Calculated properties

crystal; symmetry; case; functional; remark; result
TaCoSe₅; Cmcm; -; r2SCAN; -; DOS near E_F (about ±0.4 eV) 0.567 states/eV per atom
Ca₃Fe₂O₄Cl₂; I4/mmm; on the lattice of Sr3Fe2O4Cl2; PBEsol; -; "DOS near E_F (about ±0.4 eV) 0.336 states/eV per atom; spin polarisation of the electronic states near the Fermi level -63.11 %; max. atomic spin moment m_s 2.901 Bohr magnetons"
C6H5NTe3; P21/m; at 1 GPa; r²SCAN+D3(BJ); doubtful; DOS near E_F (about ±0.4 eV) 0.124 states/eV per atom
V₂ZrTaW₄Si₄; Amm2; -; PBEsol; -; "DOS near E_F (about ±0.4 eV) 0.781 states/eV per atom; Hill shear modulus 119.2 GPa; Young's modulus (Voigt–Reuss–Hill average) 306.1 GPa; Hill-averaged Poisson ratio 0.284; polycrystalline P-wave velocity 5.851 km/s; shear sound speed (polycrystalline) 3.215 km/s"
Ge₇Si₂C₃; P3m1; -; HSE06; -; DOS near E_F (about ±0.4 eV) 0.099 states/eV per atom
Co₂PtNi₈; C2/m; -; PBEsol; -; "DOS near E_F (about ±0.4 eV) 1.313 states/eV per atom; spin polarisation of the electronic states near the Fermi level -59.53 %; max. atomic spin moment m_s 1.733 Bohr magnetons"
Fe2Ni3Ge; P-3m1; at 1.5 GPa; PBEsol; -; "DOS near E_F (about ±0.4 eV) 0.852 states/eV per atom; spin polarisation of the electronic states near the Fermi level -37.70 %; max. atomic spin moment m_s 2.651 Bohr magnetons"
CrZn₁₂; Im3̄; -; PBEsol; not the ground state; "DOS near E_F (about ±0.4 eV) 0.419 states/eV per atom; spin polarisation of the electronic states near the Fermi level -1.88 %; max. atomic spin moment m_s 2.301 Bohr magnetons"
V₃Mn₂ReCo₃Pt₃; P1̄; -0.75% biaxial strain in the (100) plane; r2SCAN; doubtful; "DOS near E_F (about ±0.4 eV) 0.703 states/eV per atom; spin polarisation of the electronic states near the Fermi level -36.93 %; max. atomic spin moment m_s 3.525 Bohr magnetons; E_strain 1.776 meV per atom; average in-plane stress (tensile positive) -2.942 GPa"
La₂RhPdB₂N₂; C222; -; HSE06; -; DOS near E_F (about ±0.4 eV) 0.241 states/eV per atom
KFeO₃; Pm3̄m; spins parallel; PBEsol+SOC; -; "DOS near E_F (about ±0.4 eV) 0.440 states/eV per atom; max. atomic spin moment m_s 2.506 Bohr magnetons; magnitude of the largest atomic orbital magnetic moment 0.005 Bohr magnetons"
CuCrO₄; Cmcm; +1.6% uniaxial strain along [100], other dimensions held; r2SCAN; doubtful: this method may have relaxed the cell to another structure than the given one; DOS near E_F (about ±0.4 eV) 0.286 states/eV per atom